DFT results

With r2SCAN molecular dynamics, we obtain for the recoil ejection of SiCl from the surface of Si0.5Ge0.5(100)-(2 × 1) with singly H-capped dimer atoms and 3.3 × 10¹⁴ cm⁻² of H replaced by Cl (8.046 eV of recoil energy imparted along the outward normal to the entire SiCl moiety, attached via 3 Si–Ge bonds with its Si lying 1.93 Å beneath the topmost atom, 1.22 nm² simulation cell, 0 K, single run) a restoring force on SiCl at 10.31 fs of 3.14 eV/Å, a restoring force on SiCl at 23.69 fs of 4.17 eV/Å, a restoring force on SiCl at 36.5 fs of 2.49 eV/Å, a restoring force on SiCl at 54.1 fs of 1.62 eV/Å, a restoring force on SiCl at 73.9 fs of 1.10 eV/Å and a restoring force on SiCl at 98.1 fs of 0.84 eV/Å.